Calculated properties

crystal & case & method & remark & average ICOHP of the H-O bonds for added H coordinated to 1 O [eV] & ICOBI-derived mean bond order of H–O bonds formed by added H having 1 O in the first coordination shell \\
\hline
HF/a-HfO$_2$ (coverage 10.0 nm⁻², clean starting surface) & 1.20 nm² cell & r²SCAN+rVV10 & a rebuilt layer, which a real surface needn't reach; from a provisional projection; one patch of a glass that a learned potential made & -9.11 & 0.73 \\